Simulation summary

When the removal of one surface atom as H2O(g) on OH-terminated amorphous Ta2O5 (restructured, HF uptake of 4.7 molecules nm⁻²) (1.27 nm² surface cell) is calculated with HSE06//r²SCAN+rVV10 (remark: not checked against measurements; a rebuilt layer, which a real surface needn't reach; an upper bound; one patch of a glass that a learned potential made), the removal energy at the easiest site found, with any ligands taken from the surface is 0.76 eV.
When the removal of one surface atom as H2O(g) on wurtzite ZnO(10-10) (initially clean) at a coverage of 1.5 HCl/nm² (1.34 nm² surface cell) is calculated with rev-vdW-DF2//r²SCAN+rVV10 (remark: not checked against measurements; an upper bound), the removal energy at the easiest site found, with any ligands taken from the surface is 1.99 eV.